Computed values

dissociation of adsorbed NH2N into adsorbed NH2 and N on Ir(111) by RPBE//rev-vdW-DF2 => intrinsic activation energy of the surface step, from the adsorbed reactant 0.66 eV
reaction Ru(EtCp)2* → Ru(EtCp)* + (EtCp)* on Ru(0001) precovered with 3.8 NH per nm², lateral cell area: 1.59 nm² by RPBE//rev-vdW-DF2 (remark: a lower path, on which other bonds change too, may exist; the path may rise further; only an estimate, as no saddle converged; the reactant is unbound in this method, so this means little) => intrinsic activation energy of the surface step, from the adsorbed reactant 2.15 eV